DFT results

HSE06 predicts that FeGa3Mn3Ni3Ru2 (No. 44) has an enthalpy of formation of -0.3 eV per atom.